## vapor-phase conversion of MoI4 to Mo((CH3)3CNH)I3 by protonolysis with (CH3)3CNH2 (byproduct HI)
PW6B95-D3(BJ)//ωB97X-D3(BJ) results
remark: the same calculation in ωB97M-V missed its lab check on transition metals' reaction enthalpies
reaction enthalpy at 298 K: 27.3 kJ/mol

## the transition state of the gas-phase ligand exchange Rh(Me-amd)(CO)2 + GeH4 → RhH(CO)2 + GeH3N(C(CH3)(NCH3))(CH3), singlet path; Me-amd: N,N'-dimethylacetamidinate
ωB97X-D3(BJ) results
magnitude of the imaginary frequency: 37 cm-1
Rh-Ge distance (additional bond between the two reactants): 2.80 Å
Rh-Ge Mayer bond order (additional bond between the two reactants): 0.26
total Hirshfeld charge on the first reactant's atoms: -0.03 e

## monoclinic zirconium oxide, C_{O}–C_{O} center, charge +1, spin 1/2, on the O site with 3 Zr at a mean 2.09 Å and the O site with 3 Zr at a mean 2.09 Å, about C1 symmetry, nucleus: O with 4 Zr at 2.16 to 2.28 Å, 2.97 Å from the atom with the most spin
DD-PBE0 on HSE06 geometries results
isotropic ¹⁷O hyperfine coupling a: -4.16 MHz
axial ¹⁷O hyperfine coupling b (A∥ = a + 2b): -3.15 MHz
quadrupole coupling eQVzz/h of ¹⁷O: 0.51 MHz
net spin on the atom (in its Voronoi cell): 0.024 electrons

## the gas-phase protolysis Ru(CH3)Cp(CO)2 + HCl → Ru(CH3)Cl(CO)2 + CpH
transition-state theory with Eckart tunneling on ωB97M-V//ωB97X-D3(BJ) (ωB97X-V for some structures) results
remark: this method missed its lab check on rates; part of the path wasn't followed, so the barrier may be higher
log10 of the rate constant in cm³ molecule⁻¹ s⁻¹ (100 °C, high-pressure limit): -31.5
log10 of the rate constant in cm³ molecule⁻¹ s⁻¹ (200 °C, high-pressure limit): -27.5
log10 of the rate constant in cm³ molecule⁻¹ s⁻¹ (300 °C, high-pressure limit): -24.8
log10 of the rate constant in cm³ molecule⁻¹ s⁻¹ (400 °C, high-pressure limit): -23.0

## Zn and Si co-doped wurtzite GaN (16.7% and 16.7% of cation sites, respectively), Ga32Zn8Si8N48 SQS (one configuration), (0001) film strained biaxially by 0%, homogeneous +P to -P or reverse switching through the layered hexagonal structure
DFT (PBEsol) results
remark: the same calculation in r2SCAN+rVV10 missed its lab check; real films switch at far lower fields
intrinsic coercive field from the path's steepest slope (forward): 44.2 MV/cm
intrinsic coercive field from the path's steepest slope (backward): 44.6 MV/cm

## NH2/NH3-terminated GaN(0001) (3:1 ratio, one ligand on every top Ga), etch step *Ga + *NH2 + HF(g) + HF(g) → *Ga-F + HF(g) + NH3(g) (HF turning NH2 into NH3, with a second HF as the proton's relay), 1.05 nm² surface cell
ωB97M-V//r²SCAN+rVV10 results
remark: not checked against measurements; the polar slab has an unscreened field
reaction energy (from the separated reactants to the separated products): -1.24 eV
reaction energy (from the separated reactants to the separated products, at the best site found): -1.24 eV
reaction energy (from the separated reactants to the adsorbed products, before desorption): -0.49 eV

## transition state of the gas-phase protolysis Pt(MeCp)(CH3)2Cl + HCl → Pt(MeCp)(CH3)Cl2 + CH4, step 1 of the 2-step path with 2S+1 = 1
ωB97X-D3(BJ) results
Pt-C distance (bond that the reaction breaks): 2.26 Å
Pt-C Mayer bond order (bond that the reaction breaks): 0.55
H-Cl distance (bond that the reaction breaks): 1.92 Å
H-Cl Mayer bond order (bond that the reaction breaks): 0.34
Pt-Cl distance (bond that the reaction forms): 3.48 Å
Pt-Cl Mayer bond order (bond that the reaction forms): 0.12

## cubic yttrium(III) oxide, Ge_{Y}–O_{i} center, charge 0, spin 1/2, on the Y site with 6 O at a mean 2.28 Å, about C1 symmetry, nucleus: Y with 7 O at 2.18 to 2.61 Å, 2.18 Å from the atom with the most spin
DD-PBE0 on HSE06 geometries results
remark: this charge is never the stable one
net spin on the atom (in its Voronoi cell): -0.008 electrons

## the reaction Si3H8* → SiH3SiH2SiH2* + H* on Si-terminated tetragonal MoSi2(112) precovered with 3.6 (Cp) per nm², 1.65 nm² cell
harmonic transition-state theory on rev-vdW-DF2 results
remark: this method missed its lab check on clean surfaces' barriers; the layer rearranges into a higher form than its reference, and a lower one may exist; the search may have missed a lower arrangement of the layer
log10 of the forward rate constant in s⁻¹ (200 °C): 1.2
log10 of the forward rate constant in s⁻¹ (300 °C): 3.1
log10 of the forward rate constant in s⁻¹ (400 °C): 4.4
log10 of the backward rate constant in s⁻¹ (300 °C, per site at unit coverages): 3.6
log10 of the reaction probability per collision from the gas (300 °C, if the layer doesn't block it): -10.6

## bare Si(111) reconstructed 2×2 with adatoms and rest atoms, surface Si atom (bonded to 5 Si; 1.1 Å below the adsorbate-free surface's top heavy atom) beside reacted AlMe3 (split into C2H6Al (on Si) and CH3 (on Si)), 0.65 nm⁻² coverage
r²SCAN ΔSCF on r²SCAN+rVV10 geometries results
remark: its lab check passed, but had no case like this; the real surface's full reconstruction is left out; other products may be lower
core-level Si 2p3/2 binding energy (from the vacuum level of the adsorbate-free surface, calibrated to one measured line): 104.63 eV
core-level Si 2p3/2 binding-energy shift (relative to the substrate's own line): 0.55 eV
initial-state part of the Si 2p3/2 shift (relative to the substrate's own line): 0.71 eV
final-state (screening) part of the Si 2p3/2 shift (relative to the substrate's own line): -0.16 eV

## rutile TiO2 (P42/mnm), Al on Ti's site next to F on O's site, charge -1, spin 1/2, about C1 symmetry, nucleus: Ti with 6 O at 1.98 to 2.04 Å, with the most spin
hybrid DFT (HSE06) results
remark: hardly checked against measurements for such a metal; much of the isotropic part may be the PAW potential's error; the orbital term is left out, and may be large
principal ⁴⁷Ti hyperfine value (smallest in size): 11.2 MHz
principal ⁴⁷Ti hyperfine value (middle in size): 21.8 MHz
principal ⁴⁷Ti hyperfine value (largest in size): 57.4 MHz
core-polarization part of the isotropic ⁴⁷Ti hyperfine coupling: 48.9 MHz

## ALD surface step MoOCl3* + Si* → MoOCl2* + SiCl* on Mo(110) with 10.7 nm⁻² of preadsorbed Si, surface cell area 1.12 nm²
harmonic transition-state theory on rev-vdW-DF2 results
remark: this method missed its lab check on clean surfaces' barriers; the surface itself rearranges; an adsorbed state may be short-lived; may be too fast, as any rise to the separated fragments isn't counted
log10 of the forward rate constant in s⁻¹ (200 °C, per site at unit coverages): 9.1
log10 of the forward rate constant in s⁻¹ (300 °C, per site at unit coverages): 9.7
log10 of the forward rate constant in s⁻¹ (400 °C, per site at unit coverages): 10.1

## Ta (P42/mnm), dissolved Be
RPBE on r²SCAN geometries results
remark: the same calculation in r2SCAN missed its lab check
equilibrium activation energy of diffusion as an interstitial, from its most stable site: 1.76 eV

## beta-carborundum, vanadium atom occupying a Si lattice site, spin magnetic moments of 0 and 1 μB in charge states +1 and 0, respectively
DFT (r2SCAN) results
remark: this method missed its lab check
transition level above valence band (+1/0): 1.07 eV
transition level below conduction band (+1/0): 0.65 eV

## ordered Mg0.125Zn0.875Se (No. 216), C_{Zn}, ordered alloy, 24g, Se×4 at 2.46 Å on average
DD-RSH-CAM results
distance from the C atom to its nearest neighbour, Se (charge +2): 2.01 Å
displacement of the C atom from the lattice site (charge +2): 0.02 Å
distance from the C atom to its nearest neighbour, Se (charge +1): 1.93 Å
displacement of the C atom from the lattice site (charge +1): 0.54 Å
distance from the C atom to its nearest neighbour, Se (charge 0): 2.19 Å
displacement of the C atom from the lattice site (charge 0): 0.07 Å

## Ti(C6H6)2/Si2H6 thermal ALD process for TiSi on Si-terminated TiSi(210) (b < c < a setting), doses: 10 Pa for 2 s then 100 Pa for 10 s, with 5 s purges
a mean-field microkinetic model on RPBE//rev-vdW-DF2 (worse than guessing on published processes) results
remark: this model missed its lab check; the model has no sink for the precursor's carbon, so any that stays limits growth; no growth of TiSi; that may be false, as this functional puts deposition too far uphill
net Si growth per cycle (100 °C): 0.00 atoms/nm²
net Ti growth per cycle (100 °C): 0.00 atoms/nm²
net Si growth per cycle (200 °C): 0.00 atoms/nm²
net Ti growth per cycle (200 °C): 0.00 atoms/nm²
net Si growth per cycle (300 °C): 0.00 atoms/nm²
net Ti growth per cycle (300 °C): 0.00 atoms/nm²

## Ag (Fm-3m), Ga migration by the vacancy mechanism, path: the lowest for long-range travel, on Ag's site, paired with a vacancy of Ag
DFT (r2SCAN) results
remark: the same calculation in PBEsol missed its lab check
migration volume (positive if pressure raises the barrier): 2.5 Å³
slope of the migration barrier with tensile biaxial strain in the (111) plane (minimum over orientations): -22 meV/%
slope of the migration barrier with tensile biaxial strain in the (111) plane (maximum over orientations): -3 meV/%
slope of the migration barrier with tensile strain under uniaxial stress along [100] (minimum over orientations): -43 meV/%
slope of the migration barrier with tensile strain under uniaxial stress along [100] (maximum over orientations): 18 meV/%

## gas-phase dissociative ionization e⁻ + BMe2(Me-amd) → BMe(Me-amd)⁺ + CH3 + 2 e⁻, Me-amd: N,N'-dimethylacetamidinato
PBE0-D3(BJ)//ωB97X-D3(BJ) results
remark: not checked against measurements
thermochemical threshold energy at 0 K: 8.45 eV

## amorphous ZrSiO4, one Ne atom
r²SCAN+rVV10 results
remark: not checked against measurements; a learned potential made the glass
solution energy at the lowest site (from the free gas, negative if bound, median over 5 cells): -0.09 eV
solution energy at the lowest site with zero-point energy (from the free gas, negative if bound, median over 5 cells): -0.07 eV

## iPr-amd adsorbed on Al/Cu-terminated θ-CuAl2(101), iPr-amd: N,N'-diisopropylacetamidinate
rev-vdW-DF2 results
net Bader charge on the adsorbate: -0.95 e
work function change on adsorption (one adsorbate per 1.88 nm²): -0.73 eV
highest harmonic wavenumber of the adsorbate: 3098 cm-1

## cubic indium(III) phosphide (No. 216), Mn_{In}, charge -1, spin 5/2, about Td symmetry, nucleus: In with 4 P at 2.55 to 2.56 Å, 7.22 Å from the atom with the most spin, mean of 12 alike
hybrid DFT (HSE06) results
net spin on the atom (in its Voronoi cell): 0.000 electrons

## zinc-blende ZnS (F-43m), Na on Zn's site next to interstitial H, charge 0, atom: S with 1 H at 1.35 Å and 3 Zn at 2.40 Å, 1.4 Å from the defect
DFT (r2SCAN) results
remark: leaves out electrons in basins with no nucleus
Bader charge of S (ground state): -0.37 e
change in the Bader charge of S (from the perfect crystal): 0.57 e

## a-InGaZnO4 cooled at a rate of 3 × 10¹² K/s, Ga atom (bonded to 4 O; 3.71 Å from the defect) at an O vacancy (charge +2; the missing O was bonded to 2 Ga and 2 Zn; nearest metals Ga at 2.1 Å, Zn at 2.2 Å, Zn at 2.3 Å, Ga at 2.4 Å and In at 3.4 Å)
HSE06 on r²SCAN geometries results
remark: such values missed their lab check; a learned potential made the glass
quadrupole coupling C_Q of ⁷¹Ga: 19.5 MHz

## bare a-Al2O3, surface Al atom (bonded to 3 O, and to O of the adsorbate; 0.1 Å below the adsorbate-free surface's top heavy atom) beside intact adsorbed acetylacetone (enol), 0.90 nm⁻² coverage
PBEsol ΔSCF on r²SCAN+rVV10 geometries results
remark: one small patch, and a learned potential made the glass; its calibration, in a metal, may not carry over; at best metastable, as a reacted form is lower
core-level Al 2p3/2 binding energy (from the vacuum level of the adsorbate-free surface, calibrated to one measured line): 79.40 eV